{"compound": "KCaAs", "space_group": "P4/nmm", "method": "PET-MAD-S 1.6 (machine-learned potential)", "elastic stiffness coefficient c44 [GPa]": 6.86, "νH": 0.290, "aggregate compressional wave velocity VP [km/s]": 3.949, "aggregate shear-wave velocity VS [km/s]": 2.149, "Debye temperature ΘD from the average sound velocity [K]": 221.9}
{"compound": "Ti4TaIr3", "space_group": "I4/mmm", "method": "GGA-PBEsol", "formation enthalpy [eV/atom]": -0.71}
{"compound": "InGa2AlP4", "space_group": "P-42m", "method": "r²SCAN", "lattice parameter a [Å]": 5.561, "unit-cell parameter c [Å]": 5.580, "density ρ [g/cm^3]": 3.898, "mean NN distance [Å]": 2.395, "shortest In–neighbor distance in the first coordination shell [Å]": 2.512, "d_max from In to its first coordination shell [Å]": 2.512}
{"compound": "MnRuAs4", "space_group": "P2/m", "method": "r²SCAN", "net spin moment [Bohr magnetons per atom]": 0.37}
{"compound": "YSc3Al4Pb4", "space_group": "Cm", "system": "on the lattice of YSc3Al4Ge4", "method": "DFT-LDA", "computed bandgap energy [eV]": 0.00}
{"compound": "Ni2AuGa", "space_group": "P4/mmm", "method": "WC", "DOS within ~0.2 eV of EF [states/eV per atom]": 0.487, "average band velocity magnitude at EF [10⁵ m/s]": 2.096}
{"compound": "In2Al2AsBi3", "space_group": "P3m1", "method": "r²SCAN", "remark": "without LO-TO splitting", "highest Γ-point phonon frequency [cm-1]": 336}
{"compound": "SrPdSi", "space_group": "P63/mmc", "method": "r²SCAN", "lowest optical phonon frequency at Γ (imaginary shown as negative) [cm-1]": 66.37}
{"compound": "ScIrGa2", "space_group": "Cmcm", "system": "under uniaxial strain of -3% in the [010] direction", "method": "r²SCAN", "remark": "without LO-TO splitting", "highest Γ-point phonon frequency [cm-1]": 247}
{"compound": "LaYO3", "space_group": "P-6m2", "method": "GGA-PBEsol", "lowest optical phonon frequency at Γ (imaginary shown as negative) [cm-1]": 97.96, "directionally averaged lattice thermal conductivity κL at room temperature [W/mK]": 11.42, "in-plane (⊥ c) lattice thermal conductivity at room temperature [W/mK]": 9.500, "κL,c(300 K) [W/mK]": 15.27, "isotopically pure lattice thermal conductivity κ_pure at room temperature, averaged over x, y and z [W/mK]": 11.43}
{"compound": "LaRu2As2", "space_group": "I4/mmm", "method": "rMS-RPBEl", "DOS within ~0.2 eV of EF [states/eV per atom]": 0.464}
{"compound": "KNa2H3F6", "space_group": "C2/m", "method": "r²SCAN+D4", "effective mass of electrons [m0]": 0.63}
{"compound": "Y3Se2SF3", "space_group": "R32", "method": "r²SCAN+SOC", "cell volume per atom [Å^3/atom]": 17.8}
{"compound": "Pb2MgSe2Te", "space_group": "Immm", "method": "DFT-LDA", "cell volume per atom [Å^3/atom]": 26.7}
{"compound": "Hf3Zn2Ga", "space_group": "P-3m1", "method": "PET-OMat-S (machine-learned potential)", "lowest optical phonon frequency at Γ (imaginary shown as negative) [cm-1]": 64.72}
{"compound": "Sr2SbBr", "space_group": "R-3m", "method": "optB88-vdW", "cell volume per atom [Å^3/atom]": 36.7}
{"compound": "Y4HfRu", "space_group": "P4/mmm", "system": "with the lattice vectors of Sc4HfRu", "method": "GGA-PBEsol", "DOS within ~0.2 eV of EF [states/eV per atom]": 0.995, "direction-averaged Drude plasma frequency [eV]": 4.276, "intraband plasma energy for polarisation parallel to the basal plane [eV]": 4.608, "Drude plasma frequency for light polarized along c [eV]": 3.520, "direction-averaged resistivity scaling figure of merit (ρ0λ) [10⁻¹⁶ Ω m²]": 10.88, "basal-plane ρλ [10⁻¹⁶ Ω m²]": 9.124}
{"compound": "NaInP2Se3S3", "space_group": "P1", "method": "PET-OMat-S+D3(BJ) (machine-learned potential)", "bulk elastic modulus [GPa]": 24}
{"compound": "Cu2Ag3", "space_group": "Immm", "method": "r²SCAN", "formation enthalpy [eV/atom]": 0.11}
{"compound": "WAl5", "space_group": "R32", "system": "uniaxially strained by +3.6% along [1-100], zero transverse strain", "method": "r²SCAN", "mean NN distance [Å]": 2.725, "shortest W–neighbor distance in the first coordination shell [Å]": 2.722, "d_max from W to its first coordination shell [Å]": 2.934}
{"compound": "Ta2NbAsP2", "space_group": "Amm2", "method": "GGA-PBEsol", "cell volume per atom [Å^3/atom]": 16.0}
{"compound": "Cs2HgSnS4", "space_group": "C2", "method": "AK13", "remark": "doubtful", "harmonic mean of the directional hole effective masses [m0]": 5.416}
{"compound": "Cd3Al2GaSb3Te3", "space_group": "Cm", "method": "PET-MAD-S 1.6 (machine-learned potential)", "bulk elastic modulus [GPa]": 43}
{"compound": "La2Co2O3S2", "space_group": "I4/mmm", "method": "rev-vdW-DF2+SOC", "remark": "not the ground state", "DOS within ~0.2 eV of EF [states/eV per atom]": 0.496, "maximum atom-resolved spin moment [μB]": 2.269, "maximum magnitude of the site-projected orbital moment [μB]": 0.071}